DFT results

cubic In2O3, Br on the O site (Br_O), charge +2, spin 1/2, about C1 symmetry, nucleus: In with 6 O at 2.11 to 2.27 Å, 2.27 Å from the atom with the most spin / r2SCAN on HSE06 geometries / indium-115 quadrupole coupling constant eQV_zz/h 144 MHz / ∫(ρ↑ − ρ↓) dV over the atom's Voronoi cell -0.005 electrons